DFT results

Formula & System & Functional & Remark & Harmonic wavenumber [cm-1] \\
\hline
(101) surface of α-cristobalite SiO$_{2}$ with 4.9 Q³ silanols/nm² & band of the symmetric Si-C stretch of CH3 bonded to Si (mixed with the symmetric Si-O stretch of O bonded to two Si; motion of the slab's own bonds; one mode per cell) at the reacting site after the step O-H* + SiMe3Cl → O-SiMe2Cl* + CH4, 1.6 nm² cell & PBEsol & such values missed their lab check in r2SCAN+rVV10; the product may have lower forms; less sure, as it couples to atoms that were held & 622 \\